Q: What does r2SCAN+rVV10 give for polar orthorhombic (Pca21) ZrO2 with Ti on 12.5% of the cation sites (clamped to the polar phase's (111) plane at +2% biaxial strain, in its own lowest orientation, one quasi-random Zr28Ti4O64 cell) (remark: not checked against measurements; the best-oriented polar phase is strongly distorted)?
A: The shortest cell edge in the pseudocubic setting is 5.049 angstrom, the bpc (apc ≤ bpc ≤ cpc) is 5.083 angstrom and the max(apc, bpc, cpc) is 5.336 angstrom.

Task: estimate the PBEsol result for the tetragonal polymorph of Hf0.5Zr0.5O2 (P42/nmc) with tin replacing 6.25% of the host cations (clamped to the polar phase's (111) plane at +2% biaxial strain, in its own lowest orientation, one quasi-random Hf15Zr15Sn2O64 cell) (remark: not checked against measurements; the tetragonal cell is distorted, and is tetragonal only on average).
Answer: shortest cell edge in the pseudocubic setting 5.084 angstrom, bpc (apc ≤ bpc ≤ cpc) 5.096 angstrom and max(apc, bpc, cpc) 5.229 angstrom